Simulation summary

BEEF-vdW predicts that PtGe3S4Se2Te2 (P1) has a volume of 24.6 Å3/atom.
HSE12 predicts that Cs₂LaLuS₄ (P3̄m1, trigonal) has a calculated smallest direct gap of 3.853 eV.
PBEsol predicts that Ta₄RuCo (I422, tetragonal) has a bulk modulus K of 238 GPa.
PBEsol gives PtAl₇ (Fmmm, orthorhombic) a calculated band gap E_g of 0.00 eV.
r2SCAN gives Cu₂Ag₂Zn (I4/mmm, tetragonal) a calculated band gap E_g of 0.00 eV.
r2SCAN predicts that HgPb2I4 (C2/m) has a volume of 51.5 Å3/atom.
HSE06 gives Ga2AlBP4 (R3m) (on the lattice of Ga2AlBAs4) a calculated smallest direct gap of 1.335 eV.
rVV10 predicts that GeSc₂Te₄ (R3̄m, rhombohedral) has a volume of 30.1 Å3/atom.
HSE06+BSE predicts that ordered Mg₀.₃₇₅Zn₀.₆₂₅S (P3m1, trigonal) has a refractive index at 589 nm including excitonic effects of 2.393.
r2SCAN predicts that Ga2Al3N5 (R3m) has an E_form of -1.22 eV per atom.
HSE06 gives Sc₂MnAuC (P4/mmm, tetragonal) (under an applied pressure of 6 GPa) (remark: not the ground state; without LO-TO splitting) a highest Γ-point phonon frequency of 687 cm⁻¹.
PBEsol predicts that Ta₄Al₃GaB₄ (Cm, monoclinic) (remark: doubtful: it relaxed to a cell whose proportions differ from the given one's by over 8%) has an E_form of -0.52 eV per atom.
TASK gives BaAg₂SiSe₂Te₂ (C2, monoclinic) a hole effective mass m_h* harmonically averaged over directions of 0.402 mₑ.
GW (G0W0 from HSE06) gives CaCdAsH (P6₃mc, hexagonal) a calculated smallest direct gap of 2.324 eV.
r2SCAN predicts that V5RhSi2 (P-4m2) has a room-temperature resistivity of 43.3 μΩ cm.
HLE16 predicts that BePbN₂ (I4̄2d, tetragonal) has an electron effective mass of 0.15 mₑ.